Fe₃(BO₃)₂ (space group Pnnm, no. 58) / r²SCAN+U shifted to the HSE06 gap / refractive index at 589 nm (along a): 1.90 / refractive index at 589 nm (along b): 1.87 / refractive index at 589 nm (along c): 1.88